Re2Al (space group I4/mmm), Al_i defect, near-⟨01-1⟩ Al-Re split interstitial on the Re site / PBEsol + dilute-defect thermodynamics (remark: not checked against measurements) / effective (Arrhenius) formation energy at 300 °C (stoichiometric crystal) 7.59 eV / effective (Arrhenius) formation energy at 300 °C (0.2 at.% excess Al) 6.65 eV / effective (Arrhenius) formation energy at 300 °C (0.2 at.% excess Re) 8.53 eV
copper dialuminide (space group I4/mcm), Cu_Al defect / r2SCAN + dilute-defect thermodynamics (remark: not checked against measurements) / effective (Arrhenius) formation energy at 300 °C (stoichiometric crystal) 0.69 eV / effective (Arrhenius) formation energy at 300 °C (0.2 at.% excess Al) 1.37 eV / effective (Arrhenius) formation energy at 300 °C (0.2 at.% excess Cu) 0.00 eV
zirconium monosilicide (space group Cmcm), Zr_Si defect / PBEsol + dilute-defect thermodynamics (remark: not checked against measurements) / effective (Arrhenius) formation energy at 300 °C (stoichiometric crystal) 5.15 eV / effective (Arrhenius) formation energy at 300 °C (0.2 at.% excess Si) 8.11 eV / effective (Arrhenius) formation energy at 300 °C (0.2 at.% excess Zr) 0.27 eV
calcium monosilicide (space group Cmcm), Ca_i defect, most stable open-site configuration found, dumbbells excluded / RPBE + dilute-defect thermodynamics (remark: not checked against measurements) / effective (Arrhenius) formation energy at 300 °C (stoichiometric crystal) 3.74 eV / effective (Arrhenius) formation energy at 300 °C (0.2 at.% excess Ca) 2.51 eV / effective (Arrhenius) formation energy at 300 °C (0.2 at.% excess Si) 4.73 eV